DFT results

wurtzite-type AlN with boron substituted on 8.33% of the cation sites ((0001) film, -1% biaxial strain, one Al$_{44}$B$_{4}$N$_{48}$ SQS) was studied in r²SCAN+rVV10, where its average Bader charge of Al equals 2.50 e, its average Bader charge of B equals 2.20 e and its average Bader charge of N equals -2.48 e. Within r²SCAN+rVV10, yttrium-doped zinc blende Al$_{0.67}$Sc$_{0.33}$N, 4.17 at.% on the cation sublattice (fully relaxed, single Al$_{30}$Sc$_{16}$Y$_{2}$N$_{48}$ SQS) is found to have an average Bader charge of Al of 2.48 e, an average Bader charge of Sc of 1.86 e, an average Bader charge of Y of 1.95 e and an average Bader charge of N of -2.25 e. antipolar orthorhombic (Pbca) HfO2 with Al on 6.25% of the cation sites and compensating vacancies on 1.56% of the O sites (clamped to the polar phase's (111) plane at -2% biaxial strain, in its own lowest orientation, one quasi-random Hf30Al2O63 cell) was studied in r²SCAN+rVV10, where its average Bader charge of Al equals 2.60 e, its average Bader charge of Hf equals 2.72 e and its average Bader charge of O equals -1.38 e. Within r²SCAN+rVV10, wurtzite AlN co-doped with Zn (16.7% of cation sites) and V (8.33% of cation sites) (fully relaxed, single Al$_{36}$Zn$_{8}$V$_{4}$N$_{48}$ SQS) is found to have an average Bader charge of Al of 2.50 e, an average Bader charge of Zn of 1.11 e, an average Bader charge of V of 2.00 e and an average Bader charge of N of -2.23 e. Within r²SCAN+rVV10, layered hexagonal (held flat) AlN with Cr on 25% of the cation sites (stress-free, one quasi-random Al36Cr12N48 cell) (remark: an electronic state is unsure) is found to have an average Bader charge of Al of 2.53 e, an average Bader charge of Cr of 1.59 e and an average Bader charge of N of -2.29 e. Within r²SCAN+rVV10, Lu-substituted Al$_{0.67}$Sc$_{0.33}$N in the layered hexagonal phase, kept flat, with Lu at 8.33% cation-site occupancy (fully relaxed, single Al$_{28}$Sc$_{16}$Lu$_{4}$N$_{48}$ SQS) is found to have an average Bader charge of Al of 2.50 e, an average Bader charge of Sc of 1.88 e, an average Bader charge of Lu of 1.92 e and an average Bader charge of N of -2.25 e. Within r²SCAN+rVV10, AlN in the NaCl (B1) structure containing 12.5% zinc and 12.5% titanium on the metal sites (fully relaxed, single Al$_{36}$Zn$_{6}$Ti$_{6}$N$_{48}$ SQS) is found to have an average Bader charge of Al of 2.54 e, an average Bader charge of Ti of 2.10 e, an average Bader charge of Zn of 1.21 e and an average Bader charge of N of -2.32 e. Within r²SCAN+rVV10, wurtzite-type Al$_{0.67}$Sc$_{0.33}$N with yttrium substituted on 16.7% of the cation sites ((0001) film, +1% biaxial strain, one Al$_{24}$Sc$_{16}$Y$_{8}$N$_{48}$ SQS) is found to have an average Bader charge of Al of 2.48 e, an average Bader charge of Sc of 1.88 e, an average Bader charge of Y of 1.97 e and an average Bader charge of N of -2.20 e. Within r²SCAN+rVV10, gallium-doped zinc blende Al$_{0.67}$Sc$_{0.33}$N, 16.7 at.% on the cation sublattice (fully relaxed, single Al$_{24}$Sc$_{16}$Ga$_{8}$N$_{48}$ SQS) is found to have an average Bader charge of Al of 2.48 e, an average Bader charge of Sc of 1.87 e, an average Bader charge of Ga of 1.60 e and an average Bader charge of N of -2.13 e. wurtzite AlN with Hf on 6.25% of the cation sites and compensating vacancies on 2.08% of the cation sites (stress-free, one quasi-random Al44Hf3N48 cell) was studied in r²SCAN+rVV10, where its average Bader charge of Al equals 2.50 e, its average Bader charge of Hf equals 2.34 e and its average Bader charge of N equals -2.44 e. monoclinic (P21/c) ZrO$_{2}$ with Al on 6.25% and Ga on 6.25% of cation sites and compensating vacancies on 3.12% of O sites (fully relaxed, single Zr$_{28}$Al$_{2}$Ga$_{2}$O$_{62}$ SQS) was studied in r²SCAN+rVV10, where its average Bader charge of Al equals 2.59 e, its average Bader charge of Zr equals 2.67 e, its average Bader charge of Ga equals 2.00 e and its average Bader charge of O equals -1.36 e. wurtzite AlN co-doped with Mg (8.33% of cation sites) and Ti (8.33% of cation sites) ((0001) film, -3% biaxial strain, one Al$_{40}$Mg$_{4}$Ti$_{4}$N$_{48}$ SQS) was studied in r²SCAN+rVV10, where its average Bader charge of Al equals 2.50 e, its average Bader charge of Mg equals 1.69 e, its average Bader charge of Ti equals 2.03 e and its average Bader charge of N equals -2.40 e. Within r²SCAN+rVV10, a rocksalt (RS) Al$_{0.75}$Sc$_{0.25}$N supercell with 12.5 substitutional Zn atoms per 100 cation sites and 4.17 compensating vacancies per 100 N sites (fully relaxed, single Al$_{30}$Sc$_{12}$Zn$_{6}$N$_{46}$ SQS) is found to have an average Bader charge of Al of 2.52 e, an average Bader charge of Sc of 1.89 e, an average Bader charge of Zn of 1.08 e and an average Bader charge of N of -2.28 e. rocksalt Al$_{0.67}$Sc$_{0.33}$N with O on 6.25% of the anion sites and compensating vacancies on 2.08% of the cation sites (fully relaxed, single Al$_{31}$Sc$_{16}$N$_{45}$O$_{3}$ SQS) was studied in r²SCAN+rVV10, where its average Bader charge of Al equals 2.53 e, its average Bader charge of Sc equals 1.90 e, its average Bader charge of N equals -2.31 e and its average Bader charge of O equals -1.63 e. wurtzite Al0.75Sc0.25N with La on 16.7% of the cation sites ((0001) film at +2% biaxial strain, one quasi-random Al28Sc12La8N48 cell) was studied in r²SCAN+rVV10, where its average Bader charge of Al equals 2.47 e, its average Bader charge of La equals 1.81 e, its average Bader charge of Sc equals 1.89 e and its average Bader charge of N equals -2.22 e. Within r²SCAN+rVV10, wurtzite AlN with B on 4.17% of the cation sites and Gd on 4.17% of the cation sites (stress-free, one quasi-random Al44B2Gd2N48 cell) is found to have an average Bader charge of Al of 2.50 e, an average Bader charge of B of 2.18 e, an average Bader charge of Gd of 1.86 e and an average Bader charge of N of -2.46 e.